PBEsol, harmonic predicts that CsErZnTe3 (space group No. 63) has a cesium mean force constant ⟨F⟩ calculated with PBEsol of 22 N/m.